In$_{3}$As$_{2}$Sb [P3m1], In$_{\mathrm{Sb}}^{0}$ defect, 24-atom cell, from the pure elements
functional: DFT-r2SCAN
remark: doubtful
formation energy: 1.2 eV

WMoSe4 [C2/m], neutral W-on-Se antisite (site 4 of 4), 24-atom cell, from the pure elements
functional: r2SCAN+rVV10
formation energy: 6.2 eV

Zr$_{2}$CS MAX phase [P6$_{3}$/mmc], V$_{\mathrm{C}}^{0}$ defect, 32-atom cell, from the pure elements
functional: DFT-PBEsol
formation energy: 3.1 eV

AlGaInP$_{3}$ [P3m1], Ga$_{\mathrm{Al}}^{0}$ defect, 24-atom cell, from the pure elements
functional: DFT-PBEsol
remark: doubtful: it includes the strain energy of another functional's geometry
formation energy: 0.4 eV

ordered Zr$_{0.25}$Ti$_{0.75}$O$_{2}$ [Pm], V$_{\mathrm{O}}^{0}$ defect (site 8 of 8), 24-atom cell, from the pure elements
functional: DFT-PBEsol
formation energy: 5.8 eV

MoWS2Te2 [P3m1], neutral Te-on-S antisite (next to 3 Mo), 24-atom cell, from the pure elements
functional: MACE-MPA-0+D3(BJ) (machine-learned potential)
formation energy: 0.9 eV

Ba$_{5}$Ge$_{3}$ [P4/ncc], Ge$_{\mathrm{i}}^{0}$ defect, 32-atom cell, Ba-rich
functional: DFT-PBE
remark: doubtful: it includes the strain energy of another functional's geometry
formation energy: 1.7 eV

AlGa$_{5}$P$_{2}$As$_{4}$ [R3], V$_{\mathrm{P}}^{0}$ defect (next to 4 Ga), 24-atom cell, from the pure elements
functional: DFT (LDA)
remark: doubtful: it includes the strain energy of another functional's geometry
formation energy: 3.5 eV

Ga$_{3}$InTe$_{2}$Se$_{2}$ [P3m1], V$_{\mathrm{Te}}^{0}$ defect (next to 3 Ga), 32-atom cell, from the pure elements
functional: DFT (LDA)
remark: doubtful: it includes the strain energy of another functional's geometry
formation energy: 2.7 eV

ordered Si$_{0.5}$Ge$_{0.5}$ [Imm2], V$_{\mathrm{Si}}^{0}$ defect (site 4 of 5), 30-atom cell, Ge-rich
functional: DFT-PBEsol
formation energy: 3.1 eV

Tl$_{3}$AsSe$_{2}$S [Cm], V$_{\mathrm{As}}^{0}$ defect, 28-atom cell, from the pure elements
functional: DFT-r2SCAN
remark: doubtful: it includes the strain energy of another functional's geometry
formation energy: 2.2 eV

AgCa [Cmcm], V$_{\mathrm{Ca}}^{0}$ defect, 24-atom cell, Ca-rich
functional: r2SCAN+D3(BJ)
remark: doubtful: it includes the strain energy of another functional's geometry
formation energy: 2.2 eV

AlGa$_{2}$P$_{2}$As [P3m1], As$_{\mathrm{Ga}}^{0}$ defect (next to 3 As and 1 P), 24-atom cell, from the pure elements
functional: DFT-r2SCAN
remark: doubtful: it includes the strain energy of another functional's geometry
formation energy: 2.4 eV

InGaAl2O6 [Cm], neutral O interstitial, 30-atom cell, from the pure elements
functional: MACE-MPA-0 (machine-learned potential)
formation energy: 1.8 eV

WTa [Cmmm], N$_{\mathrm{i}}^{0}$ defect, 32-atom cell, W-rich
functional: DFT-PBE
formation energy: -0.9 eV

layered lithium cobalt oxide [R-3m, rhombohedral], neutral vacant cobalt site, 28-atom supercell, referenced to the pure elements
functional: DFT-r2SCAN
formation energy: 3.9 eV

GaP [C2/m], neutral P interstitial, under -1% of biaxial strain in the (11-20) plane, 36-atom cell, Ga-rich
functional: DFT (LDA)
remark: doubtful: it includes the strain energy of another functional's geometry
formation energy: 3.4 eV

Ge$_{5}$Si [Imm2], Si$_{\mathrm{Ge}}^{0}$ defect (next to 2 Ge and 2 Si), under -0.75% of biaxial strain in the (001) plane, 54-atom cell, Ge-rich
functional: DFT (LDA)
remark: doubtful: it includes the strain energy of another functional's geometry
formation energy: 0.0 eV

ordered Sn$_{0.2}$Si$_{0.8}$C [I$\bar{4}$m2], Si$_{\mathrm{C}}^{0}$ defect (site 3 of 3), 50-atom cell, from the pure elements
functional: DFT-r2SCAN
formation energy: 3.3 eV

Al3P2As [P3m1], neutral Al-on-P antisite (site 2 of 2), under -1.2% of biaxial strain in the (0001) plane ({111} on the underlying cubic axes), 24-atom cell, from the pure elements
functional: DFT-PBEsol
remark: doubtful
formation energy: 3.9 eV

Ga$_{2}$S$_{2}$Te [I4$_{1}$md], V$_{\mathrm{Te}}^{0}$ defect, 40-atom cell, from the pure elements
functional: PET-MAD-S 1.6 (machine-learned potential)
formation energy: 2.5 eV

TiWTa$_{2}$Si$_{4}$ [Pmm2], Ta$_{\mathrm{Ti}}^{0}$ defect, 32-atom cell, from the pure elements
functional: PET-OMAD-S (machine-learned potential)
formation energy: 0.5 eV

GaAlAs2 [P1], neutral Ga-on-Al antisite (site 1 of 2), 36-atom cell, from the pure elements
functional: PET-OMat-S+D3(BJ) (machine-learned potential)
formation energy: 0.2 eV

Zn$_{5}$MgO$_{6}$ [P3m1], V$_{\mathrm{O}}^{0}$ defect (site 4 of 6), 36-atom cell, from the pure elements
functional: PW91
formation energy: 4.1 eV

ordered W$_{0.5}$Mo$_{0.5}$Si$_{2}$ [Cmmm], V$_{\mathrm{Mo}}^{0}$ defect, 36-atom cell, from the pure elements
functional: rSCAN
remark: doubtful: it includes the strain energy of another functional's geometry
formation energy: 3.9 eV

PtZrSn$_{2}$S$_{4}$Se$_{4}$, Sn$_{\mathrm{Se}}^{0}$ defect (next to 1 Pt and 2 Sn) in a sheet, 36-atom cell, from the pure elements
functional: DFT-PBE
remark: doubtful: it includes the strain energy of another functional's geometry
formation energy: 0.9 eV

fcc Cu, V$_{\mathrm{Cu}}^{0}$ defect, 27-atom cell, from the pure elements
functional: SevenNet-0 (machine-learned potential)
formation energy: 0.9 eV
lab value: Cu (Fm-3m): vacancy formation energy = 1.17 eV (formation entropy assumed 1.5k, dilatometry and X-ray diffraction)

CoSO [P3m1], S$_{\mathrm{Co}}^{0}$ defect, 27-atom cell, from the pure elements
functional: rev-vdW-DF2
formation energy: 0.9 eV

In2SeS [R3m], neutral In interstitial, 28-atom cell, from the pure elements
functional: PBE+D3(BJ)
remark: doubtful
formation energy: 1.7 eV

WTaTiN$_{3}$ [P3m1], O$_{\mathrm{i}}^{0}$ defect, 24-atom cell, from the pure elements
functional: LAK
remark: doubtful: it includes the strain energy of another functional's geometry
formation energy: 4.0 eV

Ga$_{3}$InTeSe$_{3}$ [P3m1], Ga$_{\mathrm{i}}^{0}$ defect, under -2.4% of biaxial strain in the (0001) plane (on the ordered crystal's own axes), 32-atom cell, from the pure elements
functional: MACE-MPA-0+D3(BJ) (machine-learned potential)
formation energy: 0.6 eV

NiCoSi$_{4}$ [P4/mmm], Ni$_{\mathrm{Co}}^{0}$ defect, 24-atom cell, from the pure elements
functional: PET-OMat-S (machine-learned potential)
formation energy: 0.4 eV